Simulation summary

* InGaZnO4 quenched into the amorphous state at 3 K ps⁻¹, In atom (with a share of the trapped electrons; neighbours O at 2.09, 2.09 and 2.15 Å; nearest metal Ga at 2.62 Å; 3.93 Å from the defect) at interstitial H (charge -1; as a hydroxyl; nearest metals Ga at 2.2 Å, In at 2.5 Å, Zn at 2.6 Å, Ga at 2.7 Å and Ga at 2.8 Å): r²SCAN (remark: a learned potential made the glass; it may ionize in a larger cell; metals trap two of the electrons, and in HSE06 such forms are almost never as stable as charge +1; includes a lasting rearrangement of the glass) change in s-orbital occupation in the atomic sphere relative to the same atom in the defect-free structure 0.21
* amorphous oxide with a metal composition of In:Ga:Zn = 2:1:2, In atom (with a share of the trapped electrons; neighbours O at 2.15, 2.19, 2.32, 2.44 and 2.61 Å; nearest metal In at 2.83 Å; 2.63 Å from the defect) at interstitial H (charge -1; as a hydroxyl; nearest metals Ga at 2.3 Å, In at 2.4 Å, In at 2.6 Å, Zn at 2.7 Å and In at 2.9 Å): r²SCAN (remark: a learned potential made the glass; metals trap two of the electrons, and in HSE06 such forms are almost never as stable as charge +1) change in s-orbital occupation in the atomic sphere relative to the same atom in the defect-free structure 0.14
* a-In-Ga-O (cation ratio In:Ga = 3:1), In atom (with a share of the trapped electrons; neighbours O at 2.05, 2.12 and 2.13 Å; nearest metal In at 2.84 Å; 2.87 Å from the defect) at interstitial H (charge -1; as a hydroxyl; nearest metals In at 2.6 Å, In at 2.7 Å, In at 2.8 Å, In at 2.9 Å and In at 3.1 Å): r²SCAN (remark: a learned potential made the glass; it may ionize in a larger cell; metals trap two of the electrons, and in HSE06 such forms are almost never as stable as charge +1) change in s-orbital occupation in the atomic sphere relative to the same atom in the defect-free structure 0.14
* amorphous In-Ga oxide (In:Ga = 1:1), Ga atom (with a share of the trapped electrons; neighbours O at 1.92, 1.99, 2.06 and 2.16 Å; nearest metal Ga at 2.56 Å; 1.7 Å from the defect) at an O vacancy (charge 0; the missing O was bonded to 1 In and 2 Ga; nearest metals Ga at 1.7 Å, Ga at 1.7 Å, In at 2.5 Å, In at 2.9 Å and Ga at 3.2 Å): r²SCAN (remark: a learned potential made the glass) change in s-orbital occupation in the atomic sphere relative to the same atom in the defect-free structure 0.09
* amorphous oxide with a metal composition of In:Ga:Zn = 4:1:1, In atom (with a share of the trapped electrons; neighbours O at 2.07, 2.10, 2.30 and 2.43 Å; nearest metal Ga at 2.80 Å; 1.67 Å from the defect) at an O vacancy (charge 0; the missing O was bonded to 1 In, 1 Ga and 2 Zn; nearest metals Ga at 1.6 Å, In at 1.7 Å, Zn at 2.4 Å, Zn at 2.5 Å and Zn at 3.5 Å): r²SCAN (remark: a learned potential made the glass) change in s-orbital occupation in the atomic sphere relative to the same atom in the defect-free structure 0.10
* a-In-Zn-O (cation ratio In:Zn = 1:3), Zn atom (with a share of the trapped electrons; neighbours O at 1.97, 1.99 and 2.14 Å; nearest metal Zn at 2.54 Å; 1.82 Å from the defect) at an O vacancy (charge 0; the missing O was bonded to 1 In and 3 Zn; nearest metals Zn at 1.4 Å, Zn at 1.8 Å, In at 2.0 Å, Zn at 2.5 Å and Zn at 3.1 Å): r²SCAN (remark: a learned potential made the glass; the structure isn't a minimum in HSE06) change in s-orbital occupation in the atomic sphere relative to the same atom in the defect-free structure 0.09
* amorphous oxide with a metal composition of In:Ga:Zn = 1:2:1, Ga atom (with a share of the trapped electrons; neighbours O at 1.88, 1.88 and 1.89 Å; nearest metal In at 2.67 Å; 1.57 Å from the defect) at an O vacancy (charge 0; the missing O was bonded to 1 In, 2 Ga and 1 Zn; nearest metals Ga at 1.6 Å, In at 1.6 Å, Zn at 1.9 Å, Ga at 3.2 Å and Ga at 3.2 Å): r²SCAN (remark: a learned potential made the glass; includes a lasting rearrangement of the glass) change in s-orbital occupation in the atomic sphere relative to the same atom in the defect-free structure 0.10
* amorphous oxide with a metal composition of In:Ga:Zn = 2:2:1, In atom (with a share of the trapped electrons; neighbours O at 2.10, 2.15, 2.21 and 2.53 Å; nearest metal In at 2.83 Å; 4.74 Å from the defect) at interstitial H (charge -1; as a hydroxyl; nearest metals Ga at 2.4 Å, In at 2.6 Å, In at 2.7 Å, In at 3.2 Å and In at 3.2 Å): r²SCAN (remark: a learned potential made the glass; metals trap two of the electrons, and in HSE06 such forms are almost never as stable as charge +1; includes a lasting rearrangement of the glass) change in s-orbital occupation in the atomic sphere relative to the same atom in the defect-free structure 0.11